Calculations on D03 YMg3 (Fm-3m, #225) with r²SCAN yield a D_calc of 2.76 g/cm³, a ΔE vs. competing phases of -10 meV/atom and a N(EF) of 0.45 per eV per atom.
With GGA-PBE, we obtain for manganese palladium germanide (MnPd3Ge) (P4/nmm, #129) a D_calc of 9.26 g/cm³, a ΔE vs. competing phases of 73 meV/atom, an E_coh per atom of 4.12 eV/atom and a N(EF) of 0.38 per eV per atom.
Calculations on nickel fluoride (Ni5F12) (P2/m, #10) with r²SCAN+U yield a D_calc of 4.47 g/cm³.
Calculations on La2MnFeO6 (P21/c) with GGA-PBE yield a D_calc of 6.72 g/cm³, an E_coh per atom of 6.11 eV/atom and a N(EF) of 0.33 per eV per atom.
With GGA-PBE, we obtain for BaSn(SO4)2 (I-4) a D_calc of 4.35 g/cm³, a ΔE vs. competing phases of 66 meV/atom and an E_coh per atom of 4.74 eV/atom.
Calculations on intermetallic PdCuSn (P4/nmm, #129) with r²SCAN yield a D_calc of 9.57 g/cm³, a ΔE vs. competing phases of 119 meV/atom, an E_coh per atom of 3.97 eV/atom and a N(EF) of 0.41 per eV per atom.
With r²SCAN, we obtain for RbSc(CO3)2 (R-3m, #166) (no spin) a D_calc of 3.11 g/cm³ and an E_coh per atom of 5.97 eV/atom.
With r²SCAN, we obtain for sphalerite (zinc monosulfide) a D_calc of 4.13 g/cm³, a ΔE vs. competing phases of -599 meV/atom and an E_coh per atom of 3.19 eV/atom. Experiment gives it a density of 4.079 g/cm³ (sphalerite) and a cohesive energy of 609 kJ/mol, or 3.16 eV per atom (zinc blende).
Calculations on LiMoF4 (I41md) with r²SCAN yield a D_calc of 4.14 g/cm³ and an E_coh per atom of 4.57 eV/atom.
With r²SCAN, we obtain for MnNiAs (P4/nmm) a D_calc of 7.48 g/cm³, an E_coh per atom of 3.99 eV/atom and a N(EF) of 0.507 per eV per atom.
Calculations on lithium vanadium oxide (LiVO2) (Cm, #8) (no spin) with r²SCAN+U yield a D_calc of 4.44 g/cm³. As measured, LiVO2 (R-3m) has a density of 4.4 g/cm³.
With r²SCAN+rVV10, we obtain for Cu2AlPSe4 (I-4, #82) a D_calc of 4.69 g/cm³, a ΔE vs. competing phases of 192 meV/atom and an E_coh per atom of 3.55 eV/atom.
Calculations on TiCoBe2 (I4/mmm) with r²SCAN yield a D_calc of 5.00 g/cm³, a ΔE vs. competing phases of 103 meV/atom, an E_coh per atom of 4.46 eV/atom and a N(EF) of 0.42 per eV per atom.
Calculations on RbNiIO6 (P312, #149) with r²SCAN+rVV10 yield a D_calc of 4.52 g/cm³, a ΔE vs. competing phases of 7 meV/atom and an E_coh per atom of 3.61 eV/atom.
With r²SCAN, we obtain for intermetallic CaRuRhZn3 (P6/mmm, #191) a D_calc of 7.30 g/cm³, a ΔE vs. competing phases of 40 meV/atom, an E_coh per atom of 3.34 eV/atom and a N(EF) of 0.50 per eV per atom.
Calculations on gold vanadium sulfide (AuVS2) (P63/mmc, #194) with r²SCAN yield a D_calc of 7.55 g/cm³, a ΔE vs. competing phases of -21 meV/atom and an E_coh per atom of 4.34 eV/atom.